Computed values

formula	space group	system	theory	result
Nb3C2	C2/m	-	r2SCAN meta-GGA	average distance from the Nb site to its 4 nearest neighbors 2.199 angstrom
LaPd4Zn	Cmmm	(100) in-plane biaxial strain of -4.5%	HISS	volume per atom 17.5 Å³ per atom